DFT results

crystal, space group, method, density of states within about 0.2 eV of the Fermi level [states/eV per atom], mean Fermi velocity [10⁵ m/s], spin polarisation near the Fermi level [%], largest spin moment on one atom [μB]
Heusler MnRh2Ge, No. 225, optB86b-vdW, 0.550, 3.723, 2.35, 3.628